DFT results

Within HSE06+D3, cubic Laves phase NbCr2 is found to have a spin moment of Nb of 0.01 μB and a spin moment of Cr of 0.09 μB.

Nb3Au [Pm-3n, no. 223] was studied in PBE+D3, where its spin moment of Nb equals 0.00 μB.

A15 Nb3Al [Pm-3n] was studied in vdW-DF3-opt2, where its spin moment of Nb equals 0.00 μB.